Simulation summary

Formula & Case & Functional & Remark & Result \\
\hline
β-Si3N4(0001) with 6.0 OH and 6.0 NH per nm² & reaction O-H* + HfCl4 → O-HfCl3* + HCl at a full inhibitor layer of (dimethylamino)trimethylsilane (bound by SiMe3(NMe2) + H* → SiC3H9* + C2H7N; 2.0 per nm²), 1.50 nm² cell, gas at 10 Pa & transition-state theory on r²SCAN+rVV10 & not checked against measurements; from a constrained structure, not a true saddle; the slab has a lower form; with estimated vibrations & log10 of the net turnover frequency in s⁻¹ at 150 °C, neglecting competing reactions -11.2; log10 of the net turnover frequency in s⁻¹ at 250 °C, neglecting competing reactions -9.2; log10 of the net turnover frequency in s⁻¹ at 350 °C, neglecting competing reactions -7.9 \\
a-SiO$_{2}$ (4.1 OH/nm²) & reaction O-[C3H9Si]* + Ru(EtCp)(dmpd) → O-Ru(EtCp)* + [C3H9Si]dmpd (Ru(EtCp)(dmpd) = (2,4-dimethylpentadienyl)(ethylcyclopentadienyl)ruthenium) at a full inhibitor layer of (dimethylamino)trimethylsilane (bound by SiMe3(NMe2) + H* → SiC3H9* + C2H7N; 2.8 per nm²), A = 1.45 nm², P = 10 Pa & transition-state theory on r²SCAN+rVV10 & not checked against measurements; from a constrained structure, not a true saddle; one patch of a glass that a learned potential made; the final products' energy is unknown; the slab has a lower form; with estimated vibrations & log10 of the net turnover frequency in s⁻¹ at 150 °C, neglecting competing reactions -42.6; log10 of the net turnover frequency in s⁻¹ at 250 °C, neglecting competing reactions -34.8; log10 of the net turnover frequency in s⁻¹ at 350 °C, neglecting competing reactions -29.5 \\
pristine TiN(100) & reaction RuCp2 → C10H9Ru* + H* (by C-H scission, with the H going to the surface's N; RuCp2 = bis(cyclopentadienyl)ruthenium) at a full inhibitor layer of aniline (bound by aniline → C6H6N* + ½ H2; 4.5 per nm²), less one molecule per cell,, A = 1.78 nm², P = 10 Pa & transition-state theory on rev-vdW-DF2//r²SCAN+rVV10 & not checked against measurements; the product can fall back, so it assumes a further step that takes 1 s; with estimated vibrations & log10 of the net turnover frequency in s⁻¹ at 150 °C, neglecting competing reactions -26.9; log10 of the net turnover frequency in s⁻¹ at 250 °C, neglecting competing reactions -23.8; log10 of the net turnover frequency in s⁻¹ at 350 °C, neglecting competing reactions -21.9 \\
amorphous Al2O3 with 7.2 OH per nm² & reaction O-H* + MoCl5 → O-MoCl4* + HCl at a full inhibitor layer of butyl(dimethylamino)dimethylsilane (bound by SiMe2(nBu)(NMe2) + H* → SiC6H15* + C2H7N; 2.7 per nm²), 1.11 nm² cell, gas at 10 Pa & transition-state theory on r²SCAN+rVV10 & not checked against measurements; a higher saddle may lie on the way; from a constrained structure, not a true saddle; one patch of a glass that a learned potential made; the slab has a lower form; with estimated vibrations & log10 of the net turnover frequency in s⁻¹ at 250 °C, neglecting competing reactions -26.1; log10 of the net turnover frequency in s⁻¹ at 400 °C, neglecting competing reactions -20.8; log10 of the net turnover frequency in s⁻¹ at 550 °C, neglecting competing reactions -17.4 \\
amorphous HfO2 with 6.7 OH per nm² & reaction [C4H10O3P]H* + Hf(MeCp)2Me(OMe) → [C4H10O3P]Hf(MeCp)2(OMe)* + CH4 (Hf(MeCp)2Me(OMe) = methoxo(methyl)bis(methylcyclopentadienyl)hafnium) at a full inhibitor layer of butylphosphonic acid (bound by BuPO3H2 + OH* → PC4H10O3* + H2O; 3.3 per nm²), 1.19 nm² cell, gas at 10 Pa & transition-state theory on HSE06-D3(BJ)//r²SCAN+rVV10 & not checked against measurements; one patch of a glass that a learned potential made; other bonds change too; with estimated vibrations & log10 of the net turnover frequency in s⁻¹ at 150 °C, neglecting competing reactions -4.0; log10 of the net turnover frequency in s⁻¹ at 250 °C, neglecting competing reactions -3.8; log10 of the net turnover frequency in s⁻¹ at 350 °C, neglecting competing reactions -3.6 \\
bare (0001) face of ruthenium & reaction [C4H11O3P]* + Ru(tmm)(CO)3 → [C4H11O3P]Ru(tmm)(CO)2* + CO (Ru(tmm)(CO)3 = tricarbonyl(trimethylenemethane)ruthenium) at a full inhibitor layer of butylphosphonic acid (bound by BuPO3H2 → PC4H10O3* + ½ H2; 5.7 per nm²), less one molecule per cell,, A = 1.57 nm², P = 10 Pa & transition-state theory on r²SCAN+rVV10 & not checked against measurements; from a constrained structure, not a true saddle; the final products' energy is unknown; the reference layer relaxed to a lower form; with estimated vibrations & log10 of the net turnover frequency in s⁻¹ at 150 °C, neglecting competing reactions -46.6; log10 of the net turnover frequency in s⁻¹ at 250 °C, neglecting competing reactions -37.9; log10 of the net turnover frequency in s⁻¹ at 350 °C, neglecting competing reactions -32.0 \\
bare (110) face of molybdenum & reaction [C5H7O2]* + Ru(tmm)(CO)3 → [C5H7O2]Ru(tmm)(CO)2* + CO (Ru(tmm)(CO)3 = tricarbonyl(trimethylenemethane)ruthenium) at a full inhibitor layer of acetylacetone (enol) (bound by Hacac → C5H7O2* + ½ H2; 3.3 per nm²), less one molecule per cell,, A = 1.54 nm², P = 10 Pa & transition-state theory on optB88-vdW//r²SCAN+rVV10 & not checked against measurements; from a constrained structure, not a true saddle; the constraint may raise the top; with estimated vibrations & log10 of the net turnover frequency in s⁻¹ at 150 °C, neglecting competing reactions -9.7; log10 of the net turnover frequency in s⁻¹ at 250 °C, neglecting competing reactions -8.4; log10 of the net turnover frequency in s⁻¹ at 350 °C, neglecting competing reactions -7.5 \\
AlN(0001) surface terminated by NH$_{2}$ on three quarters of the top Al and by NH$_{3}$ on the remaining quarter & reaction Mo(PhEt)2 → Mo(PhEt)* + PhEt (Mo(PhEt)2 = bis(ethylbenzene)molybdenum), A = 1.00 nm², P = 10 Pa & transition-state theory on HSE06-D3(BJ)//r²SCAN+rVV10 & r2SCAN+rVV10 missed its lab check on sticking probabilities; a lower path may exist; a structure isn't fully relaxed; from a constrained structure, not a true saddle; its electronic state is in doubt; the polar slab has an unscreened field; with estimated vibrations & log10 of the net turnover frequency in s⁻¹ at 150 °C, neglecting competing reactions -10.6; log10 of the net turnover frequency in s⁻¹ at 250 °C, neglecting competing reactions -9.1; log10 of the net turnover frequency in s⁻¹ at 350 °C, neglecting competing reactions -8.1; log10 of the net turnover frequency in s⁻¹ at 450 °C, neglecting competing reactions -7.3 \\
bare (111) face of copper & reaction Hf(NMe2)4 → Hf(NMe2)3* + NMe2* (Hf(NMe2)4 = tetrakis(dimethylamido)hafnium) at a full inhibitor layer of benzotriazole (bound by benzotriazole → C6H4N3* + ½ H2; 4.7 per nm²), A = 1.48 nm², P = 10 Pa & transition-state theory on rev-vdW-DF2//r²SCAN+rVV10 & not checked against measurements; a surface atom is drawn up, over an unknown barrier; from a constrained structure, not a true saddle; the final products' energy is unknown; with estimated vibrations & log10 of the net turnover frequency in s⁻¹ at 150 °C, neglecting competing reactions -42.4; log10 of the net turnover frequency in s⁻¹ at 250 °C, neglecting competing reactions -35.4; log10 of the net turnover frequency in s⁻¹ at 350 °C, neglecting competing reactions -30.5 \\
bare (110) face of tungsten & reaction [C2H5O]* + Mo(PhEt)2 → [C2H5O]Mo(PhEt)* + PhEt (Mo(PhEt)2 = bis(ethylbenzene)molybdenum) at a full inhibitor layer of ethanol (bound by EtOH → C2H5O* + ½ H2; 6.7 per nm²), less one molecule per cell,, A = 1.48 nm², P = 10 Pa & transition-state theory on rev-vdW-DF2//r²SCAN+rVV10 & not checked against measurements; from a constrained structure, not a true saddle; the reference layer relaxed to a lower form; with estimated vibrations & log10 of the net turnover frequency in s⁻¹ at 150 °C, neglecting competing reactions -33.0; log10 of the net turnover frequency in s⁻¹ at 250 °C, neglecting competing reactions -27.3; log10 of the net turnover frequency in s⁻¹ at 350 °C, neglecting competing reactions -23.4 \\
hydroxylated m-ZrO$_{2}$($\bar{1}$11), bridging OH coverage 4.5 nm⁻² & reaction Zr(NMe2)4 → Zr(NMe2)3* + NMe2* (Zr(NMe2)4 = tetrakis(dimethylamido)zirconium) at a full inhibitor layer of acetic acid (bound by AcOH + OH* → C2H3O2* + H2O; 4.5 per nm²), less one molecule per cell,, A = 1.33 nm², P = 10 Pa & transition-state theory on optB88-vdW//r²SCAN+rVV10 & not checked against measurements; from a constrained structure, not a true saddle; in the adsorbed product the ligand only bridges to the surface; the product can fall back, so it assumes a further step that takes 1 s; with estimated vibrations & log10 of the net turnover frequency in s⁻¹ at 150 °C, neglecting competing reactions -19.1; log10 of the net turnover frequency in s⁻¹ at 250 °C, neglecting competing reactions -19.6; log10 of the net turnover frequency in s⁻¹ at 350 °C, neglecting competing reactions -19.8 \\
amorphous Ta2O5 with 4.7 OH per nm² & reaction O-H* + Hf(NMe2)4 → O-Hf(NMe2)3* + HNMe2 (Hf(NMe2)4 = tetrakis(dimethylamido)hafnium) at a full inhibitor layer of trimethoxy(propyl)silane (bound by Si(nPr)(OMe)3 + H* → SiC5H13O2* + CH4O; 1.6 per nm²), less one molecule per cell,, 1.27 nm² cell, gas at 10 Pa & transition-state theory on rev-vdW-DF2//r²SCAN+rVV10 & not checked against measurements; a higher saddle may lie on the way; an unconfirmed saddle; one patch of a glass that a learned potential made; the slab has a lower form; with estimated vibrations & log10 of the net turnover frequency in s⁻¹ at 150 °C, neglecting competing reactions 3.4; log10 of the net turnover frequency in s⁻¹ at 250 °C, neglecting competing reactions 1.6; log10 of the net turnover frequency in s⁻¹ at 350 °C, neglecting competing reactions 0.2 \\
Si(100) (2×1) reconstructed surface with every dimer atom capped by one H & reaction Si-H* + SnCl4 → Si-Cl* + SnHCl3, A = 1.18 nm², P = 10 Pa & transition-state theory on rev-vdW-DF2//r²SCAN+rVV10 & this method missed its lab check on sticking probabilities & log10 of the net turnover frequency in s⁻¹ at 150 °C, neglecting competing reactions -6.8; log10 of the net turnover frequency in s⁻¹ at 250 °C, neglecting competing reactions -5.4; log10 of the net turnover frequency in s⁻¹ at 350 °C, neglecting competing reactions -4.5; log10 of the net turnover frequency in s⁻¹ at 450 °C, neglecting competing reactions -3.8 \\